Simulation summary

Task: estimate the r2SCAN result for WMnFeAl [F-43m, no. 216].
Answer: lattice constant a 5.817 Å, mass per unit volume 10.85 g/cm³ and average nearest-neighbor distance 2.519 Å

Task: estimate the r2SCAN result for In2Al2P3As [P-4m2, no. 115].
Answer: lattice constant a 4.052 Å, lattice parameter c 11.49 Å, mass per unit volume 3.972 g/cm³ and average nearest-neighbor distance 2.461 Å